| Compound | Space group | Method | Rms displacement along one axis at 0 K (Ca) [Å] | Rms displacement along one axis at 0 K (Sn) [Å] | Rms displacement along one axis at 0 K (O) [Å] |
|---|---|---|---|---|---|
| CaSn2O5 | Cmcm | r2SCAN | 0.044 | 0.031 | 0.058 |